* CaPd4Ga6 (P-6m2), Pt_Pd (9-fold site), site fraction 1/12: DFT (r2SCAN) lattice parameter a 7.351 angstrom, lattice parameter c 3.997 angstrom, ⟨d⟩ from the doped site to its 9 NNs 2.619 angstrom, relative change in mean atomic volume 0.069 %
* PdNi2Ge4 (R-3m), Fe substituting for Ni, 1 in 8: DFT (r2SCAN) lattice parameter a 3.794 angstrom, lattice parameter c 25.55 angstrom, ⟨d⟩ from the doped site to its 8 NNs 2.428 angstrom, relative change in mean atomic volume -0.191 %
* Pb4Se3 (C2/m): DFT (PBEsol) lattice parameter a 7.092 angstrom, unit-cell parameter b 4.099 angstrom, lattice parameter c 14.06 angstrom, crystal density 8.786 g cm⁻³, nearest-neighbor distance averaged over all atoms 2.994 angstrom, average distance from Se to its 6 nearest neighbors 3.023 angstrom
* MgO8Cl2 (P21/c), Se_Cl, site fraction 1/8: DFT (r2SCAN) lattice parameter a 4.907 angstrom, unit-cell parameter b 8.494 angstrom, lattice parameter c 7.930 angstrom, ⟨d⟩ from the doped site to its 4 NNs 1.642 angstrom, relative change in mean atomic volume 1.841 %
* Zr5FeSb3 (P63/mcm), Pb_Sb, site fraction 1/12: DFT (PBEsol) lattice parameter a 8.554 angstrom, lattice parameter c 5.734 angstrom, ⟨d⟩ from the doped site to its 13 NNs 3.191 angstrom, relative change in mean atomic volume 0.465 %
* H4NI (P4/nmm): HSE06+D3 lattice parameter a 6.123 angstrom, crystal density 2.906 g cm⁻³, nearest-neighbor distance averaged over all atoms 1.294 angstrom, average distance from I to its 4 nearest neighbors 2.602 angstrom; vs measured: a = 4.315 Å (tetragonal CsCl type, below -42 C); H4NI (I (fcc), Fm-3m): density 2.455 g/cm³
* TbRu3B2 (P6/mmm), O_B, 8.33% O-doped: DFT (PBEsol) lattice parameter a 5.455 angstrom, lattice parameter c 2.971 angstrom, ⟨d⟩ from the doped site to its 6 NNs 2.142 angstrom, relative change in mean atomic volume -0.065 %
* ZrTiSi2O8 (Cm): DFT (r2SCAN) lattice parameter a 11.94 angstrom, unit-cell parameter b 3.636 angstrom, lattice parameter c 6.891 angstrom
* Zr5Pb3S (P63/mcm), B_S, site fraction 1/4: DFT (r2SCAN) lattice parameter a 8.640 angstrom, lattice parameter c 6.046 angstrom, ⟨d⟩ from the doped site to its 6 NNs 2.443 angstrom, relative change in mean atomic volume -0.465 %
* CdI2-type HfSe2: r2SCAN+D3(BJ) lattice parameter a 3.744 angstrom, lattice parameter c 6.199 angstrom, crystal density 7.425 g cm⁻³, nearest-neighbor distance averaged over all atoms 2.662 angstrom, average distance from Hf to its 6 nearest neighbors 2.662 angstrom; vs measured: a = 3.745, c = 6.16 Å (hexagonal), density 7.46 g/cm³
* Sc4GaTe2Se (P2/m): DFT (r2SCAN) lattice parameter a 6.970 angstrom, unit-cell parameter b 3.998 angstrom, lattice parameter c 7.052 angstrom
* U2Co2In (P4/mbm), Zr_U, site fraction 1/12: DFT (r2SCAN) lattice parameter a 7.333 angstrom, lattice parameter c 3.282 angstrom, ⟨d⟩ from the doped site to its 6 NNs 2.821 angstrom, relative change in mean atomic volume -0.498 %
* NbVF6 (Fm-3m): DFT (r2SCAN) (remark: not the ground state) lattice parameter a 8.043 angstrom
* Cu2ZnSiS4 (Pc), B substituting for Si, 1 in 4: DFT (r2SCAN) lattice parameter a 6.074 angstrom, unit-cell parameter b 6.313 angstrom, lattice parameter c 9.499 angstrom, ⟨d⟩ from the doped site to its 4 NNs 1.955 angstrom, relative change in mean atomic volume -2.386 %
* Fe6CoSi (P4/mmm): DFT (PBEsol) lattice parameter a 3.941 angstrom, lattice parameter c 5.551 angstrom
* YZr5N6 (C2/m): DFT (r2SCAN) lattice parameter a 5.672 angstrom, unit-cell parameter b 9.809 angstrom, lattice parameter c 5.671 angstrom